First-principles data

hybrid DFT (HSE06) run on YScPd₂ intermetallic (Fm3̄m), neutral antisite palladium on the yttrium sublattice (Pd_Y), calculated in a cell of 32 atoms finished: density of states within about 0.4 eV of the Fermi level = 0.503 states/eV per atom
DFT (LDA) run on HfZrRuCo intermetallic (F4̄3m), (110) slab, slab thickness = 4.5 Å finished: density of states within about 0.2 eV of the Fermi level = 0.850 states/eV per atom, largest spin moment on one atom = 0.000 μB
DFT (r2SCAN) run on monoclinic NaSbS2 (C2/c), (001) surface, 14.2 Å film finished: ionization energy = 4.87 eV
hybrid DFT (HSE06) run on scandium indium nitride ScInN₂ (Pmc2₁) finished: calculated band gap = 2.83 eV